DFT results

According to r2SCAN+rVV10, rhombohedral LaY2ScSe6 [#146] has a Pugh's ductility index (B/G) of 2.97, a longitudinal speed of sound of 4.31 km/s, a transverse sound velocity of 2.08 km/s, a Debye sound velocity vD of 2.33 km/s, a characteristic Debye temperature Θ of 228 K and an amorphous limit of the lattice thermal conductivity of 0.50 W/(m·K).